First-principles data

rSCAN predicts that LiScSTe (space group P3m1, no. 156) has a volume of 24.0 Å³ per atom.
r²SCAN gives Ti5Al intermetallic (space group Cmmm, no. 65) (remark: without LO-TO splitting) a highest zone-center phonon of 300 cm⁻¹.
r²SCAN gives thallium scandium fluoride (TlScF6) (space group R-3, no. 148) a mean electronic relative permittivity of 2.445, a long-wavelength refractive index (mean over directions) of 1.564 and a birefringence (extraordinary less ordinary index) of 0.030.
optPBE-vdW gives potassium gold germanide (KAuGe2) (space group P4/mmm, no. 123) a volume of 43.9 Å³ per atom.
SCAN predicts that Sc2AuIn intermetallic (space group P4/mmm, no. 123) has a volume of 20.6 Å³ per atom.
GGA-PBEsol predicts that A15 Nb3Rh has a highest zone-centre vibration of the computed cell of 283.9 cm⁻¹, a Poisson's ratio (Hill average) of 0.316, a longitudinal speed of sound in a polycrystal of 6.002 km/s, a transverse speed of sound in a polycrystal of 3.113 km/s and an elastic Debye temperature of 406.5 K.
LDA predicts that Ba3CaTa2O9 (space group P-3m1) has a calculated band gap of 3.25 eV.
GGA-PBEsol predicts that Ag2MgGeS2Se2 (space group Fmm2, no. 42) has a bulk modulus of 59 GPa.